When C₉H₉ClO₃ (space group P2₁) is calculated with r2SCAN meta-GGA (remark: doubtful), the electron band mass is 6.33 m0.

When IrPt₅ (space group C2/m) (pressurized to 8 GPa) is calculated with HSE12, the mean atomic volume is 14.5 Å³ per atom.

We ran r2SCAN+D3(BJ) on VS₂H (space group R3m) and found that its electron band mass is 0.96 m0.

When Sc₄MnPd₂Zn (space group R3̄m) is calculated with DFT (PBEsol), the mean atomic volume is 16.9 Å³ per atom.